Calculated properties

HCHO bound to the (001) face of β-Mo₂N terminated by both molybdenum and nitrogen | detailed balance with unit sticking on rev-vdW-DF2 (remark: this method missed its lab check on binding energies) | base-10 logarithm of the desorption rate constant in s⁻¹ at 200 °C -6.8 | base-10 logarithm of the desorption rate constant in s⁻¹ at 300 °C -2.6 | base-10 logarithm of the desorption rate constant in s⁻¹ at 400 °C 0.3
AlCl₃ on the (111) face of fluorinated bixbyite In₂O₃ with 3.4 bridging F/nm², 0.56 intact molecules per nm² | RPA@PBEsol//r2SCAN+rVV10 (remark: not checked against measurements; counts from the monomer, though the vapour can be largely dimers; a bond of the surface opens) | energy of adsorption, negative when adsorption is favorable -2.64 eV
wurtzite CdSe [P63mc], B on Se's site | HSE06 hybrid DFT (remark: spin-orbit coupling matters here, and is left out) | (0/3+) transition level above the valence band 1.01 eV | (0/3+) transition level below the conduction band 0.57 eV | (-/0) acceptor level above the valence band 1.17 eV | (-/0) acceptor level below the conduction band 0.42 eV
gas-phase reaction Nb(CH3)3Cl2 → Nb(CH2)(CH3)Cl2 + CH4 | CCSD(T)//PBE0-D3(BJ) (remark: the same calculation in ωB97M-V missed its lab check on main-group barriers) | transition-state enthalpy relative to reactants at 298 K, one step 137.4 kJ/mol
low-density a-InGaZnO₄ (ρ = 5.24 g/cm³), O atom (neighbours Ga at 1.93 Å (which has 4 O), Ga at 1.96 Å (4 O), Zn at 2.14 Å (4 O), In at 2.41 Å (5 O); 3.15 Å from the defect) at an O vacancy holding two H (charge 0; as two H on metals; the missing O was bonded to 2 In and 2 Zn; nearest metals Zn at 2.1 Å, In at 2.2 Å, Zn at 2.6 Å, In at 3.2 Å and Ga at 3.4 Å) | HSE06 on r2SCAN geometries (remark: such values missed their lab check; a learned potential made the glass; includes a lasting rearrangement of the glass) | NQCC C_Q for ¹⁷O -2.78 MHz | asymmetry ηQ of the quadrupole coupling tensor 0.64
subsurface O interstitial at the Al-terminated Al₃Ta(110) surface, 10.0 O/nm² adlayer (7 per cell), weakest-bound atom placed in its most stable position at most 2.15 Å beneath the surface, all others adsorbed | rev-vdW-DF2 (remark: metastable, as a structure with another adatom moved lies over 1 eV lower) | O height above the topmost atoms of the clean surface -0.73 angstrom | nearest O–Al separation 1.89 angstrom | nearest O–Ta separation 2.17 angstrom | minimum separation between this O and the remaining O adatoms 2.56 angstrom | atoms-in-molecules (AIM) charge of oxygen -1.64 e
ZnO (wurtzite), Mg content 66.7% of cation sites, biaxially strained (-1%) (0001) film, single Mg₃₂Zn₁₆O₄₈ SQS, coherent polarization reversal through the layered hexagonal phase | r2SCAN meta-GGA | ½ΔP on switching, c-axis component 83.1 μC/cm²
the gas-phase ion-pair formation e⁻ + COF2 → CF2⁺ + O⁻ + e⁻ | ωB97M-V//ωB97X-D3(BJ) (remark: not checked against measurements) | thermodynamic threshold (T = 0 K) 16.66 eV
diamond cubic Si, N_Si–C_Si, charge -1, atom: N with 3 Si at 1.83 Å, part of the defect | PBEsol ΔSCF on r2SCAN geometries (remark: such values missed their lab check; one k-point can split like atoms by about 0.3 eV) | N 1s core-level shift with respect to N_Si in the -1 charge state 0.21 eV
a-InGaZnO (In:Ga:Zn = 2:3:1), O atom (bonded to 2 In and 2 Zn; 3.64 Å from the defect) at interstitial H (charge -1; as H on metal; nearest metals Ga at 1.6 Å, In at 2.2 Å, Ga at 3.0 Å, Zn at 3.0 Å and Ga at 3.3 Å) | LAK on r2SCAN geometries (remark: such values missed their lab check; a learned potential made the glass; usually not the lowest form at this charge; includes a lasting rearrangement of the glass; the sign means little, as η is near 1) | NQCC C_Q for ¹⁷O -1.34 MHz
Hf₂CuGe₄ [Cmcm, orthorhombic], relaxed using the r2SCAN functional, c the shortest axis and b the longest | r2SCAN meta-GGA | Sharvin conductance per unit area through the (111) plane 0.362 ×10¹⁵ S/m²
gas-phase ion-pair formation e⁻ + CH2CHO → CH2=C=O⁺ + H⁻ + e⁻, parent molecule: vinoxy radical | PBE0-D3(BJ)//ωB97X-D3(BJ) (remark: not checked against measurements) | thermodynamic threshold (T = 0 K) 10.49 eV
bare Cu(111), S atom (in C2H5S; bonded to C, and to 2 Cu of the surface) of the adsorbed product of the step EtSH → SEt* + H* (EtSH dissociates at a bond to H), coverage 1.14 per nm² | r2SCAN ΔSCF on r2SCAN+rVV10 geometries (remark: its lab check passed, but had no case like this; the product may have lower forms) | binding energy Eb of the sulfur 2p3/2 level with respect to the Fermi energy after calibration to one experimental line 161.64 eV
NH₃/a-SiO₂ with 4.1 surface OH groups per nm², 0.69 intact molecules per nm² | RPA+rSE@PBEsol//r2SCAN+rVV10 (remark: the same calculation in CCSD(T)-corrected RPA+rSE missed its lab check; one small patch, and a learned potential made the glass; the surface is metastable, as it has a lower form) | energy of adsorption, negative when adsorption is favorable -0.85 eV
clean (110) surface of molybdenum, reaction MoCl5 → MoCl4* + Cl* at a full inhibitor layer of pyridine (bound by pyridine → C5H4N* + ½ H2; 4.6 per nm²), less one molecule per cell,, 1.54 nm² periodic slab model | rev-vdW-DF2//r2SCAN+rVV10 (remark: not checked against measurements) | energy of the adsorbed products relative to the separated reactants -2.60 eV
a-InGaZnO (In:Ga:Zn = 2:2:1), In atom (bonded to 5 O; 2.44 Å from the defect) at interstitial H (charge -1; as a hydroxyl; nearest metals Ga at 2.3 Å, In at 2.4 Å, In at 2.4 Å, Zn at 2.5 Å and Ga at 2.5 Å) | r2SCAN meta-GGA (remark: such values missed their lab check, which had only other elements; a learned potential made the glass; it may ionize in a larger cell; metals trap two of the electrons, and in HSE06 such forms are almost never as stable as charge +1; the sign means little, as η is near 1) | nuclear quadrupole interaction constant C_Q(¹¹⁵In) 154 MHz | asymmetry ηQ of the quadrupole coupling tensor 0.93
product adduct in the gas-phase ligand-exchange reaction of RhCl₃ with AlI₃ to give RhCl₂I and AlClI₂, calculated as a singlet | r2SCAN-D4//ωB97X-D3(BJ) (remark: not checked against measurements; a ground state's spin is unsure) | ΔH(298 K) relative to separated reactants -262.0 kJ/mol
a-InGaZnO (In:Ga:Zn = 5:1:3), O atom (bonded to 3 In and 1 Zn; 3.45 Å from the defect) at interstitial H (charge -1; as H on metal; nearest metals In at 1.8 Å, Zn at 1.9 Å, In at 2.3 Å, Ga at 2.5 Å and Zn at 3.4 Å) | LAK on r2SCAN geometries (remark: such values missed their lab check; a learned potential made the glass; usually not the lowest form at this charge; the sign means little, as η is near 1) | NQCC C_Q for ¹⁷O 1.77 MHz
Ni₅Al₃ [Cmmm, orthorhombic], with lattice parameters ordered a < b | RPBE (remark: not checked against measurements) | product of bulk resistivity and electron mean free path for current along a, with constant mean free path 11.6 ×10⁻¹⁶ Ω m² | resistivity–mean free path product for transport along b, constant-λ approximation 17.5 ×10⁻¹⁶ Ω m² | ρ₀λ product along c (constant mean free path approximation) 11.3 ×10⁻¹⁶ Ω m² | orientation-averaged ρ₀λ figure of merit in the constant-mean-free-path approximation 12.9 ×10⁻¹⁶ Ω m²
Si₂/Mo₃Si(110) (Si-terminated) | rev-vdW-DF2 (remark: this method missed its lab check) | ΔE_form (ref. SiH₄(g) and H₂(g)) -1.17 eV
a-InGaZnO (In:Ga:Zn = 4:2:3), In atom (neighbours O at 2.06, 2.16, 2.20, 2.22 and 2.34 Å; nearest metal Ga at 2.97 Å; 2.31 Å from the defect) at an O vacancy (charge +1; the missing O was bonded to 2 In and 2 Zn; nearest metals In at 1.9 Å, Zn at 2.2 Å, In at 2.3 Å, Zn at 2.6 Å and In at 3.4 Å) | HSE06 on r2SCAN geometries (remark: not checked against measurements; a learned potential made the glass; this method's Ga and In couplings were 30 to 70% too small in two measured radicals; the isotropic part lacks core polarization; this form is never the stable one in HSE06) | ¹¹⁵In hyperfine tensor average (Axx + Ayy + Azz)/3 1200 MHz | ¹¹⁵In hyperfine coupling tensor principal component (smallest in magnitude) 1152 MHz | ¹¹⁵In A-tensor principal value (middle by absolute value) 1153 MHz | ¹¹⁵In HFCC (largest-magnitude principal component) 1296 MHz
gas-phase dissociation WCl5(SMe) → WCl4(SMe) + Cl | PBE0-D3(BJ)//ωB97X-D3(BJ) (remark: not checked against measurements) | BDE(0 K) 1.90 eV
the reaction SiF2I* → SiFI* + F* on Si-terminated hexagonal MoSi2(10-11) | harmonic transition-state theory on rev-vdW-DF2 (remark: this method missed its lab check on barriers; the surface itself rearranges) | base-10 logarithm of the per-site reverse rate constant in s⁻¹ at 300 °C and unit coverages 10.1
amorphous Ga-Zn oxide (Ga:Zn = 5:1), O atom (bonded to 4 Ga; 3.04 Å from the defect) at interstitial H (charge -1; as H on metal; nearest metals Ga at 1.5 Å, Ga at 2.0 Å, Ga at 3.2 Å, Zn at 3.3 Å and Ga at 3.6 Å) | HSE06 on r2SCAN geometries (remark: such values missed their lab check; a learned potential made the glass; usually not the lowest form at this charge; includes a lasting rearrangement of the glass) | NQCC C_Q for ¹⁷O 3.08 MHz